DFT results

[r2SCAN+U] double perovskite Sr2NiTeO6 (C2/m): formation enthalpy = -2.2 eV/atom
[r2SCAN+U+rVV10] CrNH3F3 (Aem2): formation enthalpy = -1.8 eV/atom
[r2SCAN+U] sodium silver nickel chloride (NaAg2NiCl6) (P1): formation enthalpy = -1.0 eV/atom
[r2SCAN] Sr3In2Ge3O12 (Ia-3d): formation enthalpy = -2.4 eV/atom
[r2SCAN] silver copper oxide (AgCu2O4) (I4_1/a): formation enthalpy = -0.5 eV/atom
[r2SCAN] UPuRuPd intermetallic (F-43m): formation enthalpy = -0.4 eV/atom
[r2SCAN] CeHO (P4/nmm): formation enthalpy = -2.4 eV/atom
[r2SCAN] CrZr10Sb4As (I422): formation enthalpy = -0.7 eV/atom
[r2SCAN] Rb3SeO4F (P-43m): formation enthalpy = -1.8 eV/atom
[r2SCAN+rVV10] La8As3TeSe4 (R-3m): formation enthalpy = -2.1 eV/atom
[r2SCAN+rVV10] AlI2Cl (Cm): formation enthalpy = -1.1 eV/atom
[r2SCAN+U] CrMgP4O12 (C2/c): formation enthalpy = -2.5 eV/atom
[r2SCAN] Mg3Rh2Pt intermetallic (P4/mmm): formation enthalpy = -0.6 eV/atom
[r2SCAN] Rh2Ta9S6 (P-62m): formation enthalpy = -0.8 eV/atom
[r2SCAN] LaNiAu intermetallic (P2_1/c): formation enthalpy = -0.6 eV/atom
[r2SCAN+U] Cs2UB2O6 (R-3m): formation enthalpy = -2.8 eV/atom
[r2SCAN] rhodium tin antimonide (Rh3Sn2Sb2) (P2_1/c): formation enthalpy = -0.4 eV/atom
[r2SCAN] Ca3Co2Cu2P4 (P-3m1): formation enthalpy = -0.9 eV/atom
[r2SCAN] Hf3NbRu4 (Pmmm): formation enthalpy = -0.7 eV/atom
[r2SCAN] PbNa2TeO6 (Pnn2): formation enthalpy = -1.4 eV/atom
[r2SCAN+rVV10] Rb2Ga2Te3 (C2/m): formation enthalpy = -0.8 eV/atom
[r2SCAN] FePd3Au intermetallic (C2/c): formation enthalpy = -0.1 eV/atom
[r2SCAN+rVV10] BaTe2 (barium ditelluride) (C2/c): formation enthalpy = -1.4 eV/atom
[r2SCAN] lanthanum niobium silicide (LaNbSi) (I4/mmm): formation enthalpy = -0.6 eV/atom